Calculated properties

We ran HSEsol on an O_i^{0} center in trigonal Sr3Al2SnO9 (space group P-3m1, No. 164) (45-atom cell) and found that its density of states within about 0.4 eV of the Fermi energy is 0.369 states/eV per atom.

We ran r2SCAN on tetragonal UCuC2 (space group P4/nmm, No. 129) and found that its net spin moment is 0.3 μ_B/atom.

When a (001)-oriented surface of cubic NbGe (space group P2_13, No. 198) (12.7 Å film) is calculated with PET-OMAD-S (machine-learned potential), the surface formation energy is 1.9 J/m2.

When Y4Cu4O4Se3S (space group I4mm) is calculated with PBEsol, the longitudinal wave velocity of the polycrystalline aggregate is 4.885 km s⁻¹, the polycrystalline transverse sound velocity is 2.581 km s⁻¹ and the Debye temperature derived from elastic moduli is 344.1 K.

We ran HSE03 on a (001)-oriented surface of orthorhombic NiAu6Cu5 (space group Immm, No. 71) (17.9 Å film) and found that its density of states within about 0.2 eV of the Fermi energy is 0.268 states/eV per atom.

When Si substituting for In in Ag5ZnIn (space group P4/mmm) (1 in 4) is calculated with r2SCAN, the a-axis length is 4.315 Å, the c-axis lattice parameter is 6.834 Å, the average of the 12 shortest interatomic distances from the doping site is 2.887 Å and the change in cell volume per atom is -1.331 %.

We ran PBEsol on rhombohedral Hf2CSb (space group R-3m, No. 166) and found that its density of states within about 0.2 eV of the Fermi energy is 0.523 states/eV per atom, its mean magnitude of the group velocity on the Fermi surface is 5.431 10⁵ m/s, its Voigt–Reuss–Hill shear modulus is 47.76 GPa, its E_VRH is 129.3 GPa, its C11 is 205.4 GPa and its C12 is 119.8 GPa.

We ran r2SCAN+D3(BJ) on monoclinic Bi2InSbSTe5 (space group Pm, No. 6) (remark: doubtful: the cell and its end members may not have kept one structure) and found that its mixing energy relative to Bi2Sb2STe5 and Bi2In2STe5 in the P2/m structure is -10.80 meV per atom.

When a Pd_Ir center (next to 12 Ir) in hexagonal RuIr3 (space group P-6m2, No. 187) (1 in 27) is calculated with PET-MAD-S 1.6 (machine-learned potential), the substitution energy E_sub is 0.3 eV.

We ran WC on tetragonal Sc7RuN8 (space group P4/mmm, No. 123) (far pair) and found that its density of states within about 0.4 eV of the Fermi energy is 0.266 states/eV per atom.

When a slab cut parallel to the (001) plane of lead chloride (about 9 Å thick) is calculated with LDA, the VBM depth below vacuum is 6.7 eV.

When a (110)-oriented surface of tetragonal Ca2BiAs (space group P4/mmm, No. 123) (12.5 Å film) is calculated with r2SCAN+SOC, the density of states within about 0.2 eV of the Fermi energy is 0.546 states/eV per atom.

We ran HSE06 on tetragonal Ti4CoAg (space group P4/mmm, No. 123) and found that its density of states within about 0.4 eV of the Fermi energy is 0.480 states/eV per atom, its spin polarisation of the electronic states near the Fermi level is 8.62 % and its maximum atom-resolved spin moment is 1.547 Bohr magnetons.

We ran r2SCANh on a Mg_Ca^{0} center (site 2 of 2) in tetragonal Ca3MgO4 (space group P4/mmm, No. 123) (32-atom cell) and found that its calculated largest energy gap near the Fermi level is 5.328 eV and its calculated energy gap between occupied and unoccupied states is 5.328 eV.

We ran r2SCAN+D3(BJ) on a Se_Te center in rhombohedral PtTe (space group R-3m, No. 166) (1 in 26) and found that its a-axis length is 3.946 Å, its c-axis lattice parameter is 20.19 Å, its average of the 3 shortest interatomic distances from the doping site is 2.469 Å and its change in cell volume per atom is -0.589 %.

We ran PBEsol on a Cu_i^{0} center in trigonal BaPtBiO6 (space group P312, No. 149) (27-atom cell, from the pure elements) and found that its formation enthalpy is -1.7 eV.

When a F_i^{0} center in hexagonal rubidium nickel tribromide (space group P6_3/mmc, No. 194) (30-atom cell) is calculated with SCAN+rVV10 (remark: not the ground state), the total spin magnetic moment of the cell is 11 Bohr magnetons and the maximum atom-resolved spin moment is 1.542 Bohr magnetons.

We ran HISS on a (101)-oriented surface of tetragonal Rh5Zn4Si (space group P4/mmm, No. 123) (5.8 Å film) (remark: doubtful: it includes the strain energy of another functional's geometry) and found that its surface formation energy is 2.2 J/m2.

When a (110)-oriented surface of tetragonal RuNi4Al5 (space group P4/mmm, No. 123) (4.1 Å film) is calculated with PBEsol, the density of states within about 0.2 eV of the Fermi energy is 0.657 states/eV per atom.

When a (010)-oriented surface of monoclinic Ag2GeTe3 (space group Cc, No. 9) (13.3 Å film) is calculated with r2SCAN, the conduction band minimum below the vacuum level is 4.6 eV.

We ran r2SCAN on monoclinic InCuHfSe3 (space group P2_1/m, No. 11) (remark: doubtful) and found that its conduction-band effective mass is 0.75 m_0.

We ran r2SCAN on a (0001)-oriented surface of hexagonal TaNi3 (space group P6_3/mmc, No. 194) (8.5 Å film) and found that its surface formation energy is 2.4 J/m2.

We ran PBEsol on TaW3Mo4Ru4Pt4 (space group Immm) and found that its formation energy is -0.2 eV atom⁻¹.

We ran MACE-MPA-0 (machine-learned potential) on a Sn_W center (next to 6 Te) in trigonal W2Mo2STe7 (space group P3m1, No. 156) (1 in 6) (remark: doubtful: it includes the strain energy of another functional's geometry) and found that its substitution energy E_sub is 2.1 eV.